| formula | case | method | remark | result |
|---|---|---|---|---|
| SiHBr$_2$* → SiBr$_2$* + H* on the Si-terminated (10$\bar{1}$1) surface of hexagonal MoSi$_2$ | - | r2SCAN+rVV10//rev-vdW-DF2 | not checked against measurements; the surface itself rearranges | surface reaction energy ΔE, each adsorbate in its own cell -0.69 eV |
| a-SiO$_2$ with an OH site density of 4.1 sites/nm² | reaction [C4H11O2Si]* + Ru(tmm)(CO)3 → [C4H11O2Si]Ru(tmm)(CO)2* + CO (Ru(tmm)(CO)3 = tricarbonyl(trimethylenemethane)ruthenium) at a full inhibitor layer of butyltrihydroxysilane (bound by Si(nBu)(OH)3 + H* → SiC4H11O2* + H2O; 2.8 per nm²), less one molecule per cell,, 1.45 nm² supercell | rev-vdW-DF2//r2SCAN+rVV10 | not checked against measurements; one patch of a glass that a learned potential made; the slab has a lower form | reaction energy from the separated reactants to the adsorbed products 0.88 eV; net reaction energy with reactants and products at infinite separation 1.02 eV |
| clean (0001) facet of Co | reaction Hf(NO3)4 → HfN4O12* (with its ring open), 0.84 nm² supercell | optB88-vdW//r2SCAN+rVV10 | not checked against measurements | ΔE$_{rxn}$ (separated reactants → adsorbed products, surface annealed) -4.33 eV |
| the reaction acac* + HCOOH* → Hacac* + HCOO* on Ni(111) | Hacac: acetylacetone (enol), acac: acetylacetonate | optB88-vdW//rev-vdW-DF2 | not checked against measurements | surface reaction energy ΔE, each adsorbate in its own cell -0.29 eV |